## oxygen at the (101̄1)[12̄10] symmetric tilt grain boundary in hcp ruthenium, substituting on the most compressed Ru site, one solute atom per 0.66 nm²
r2SCAN results
remark: this method missed its lab check
segregation energy relative to an interstitial site in bulk Ru (negative = favorable segregation): 0.00 eV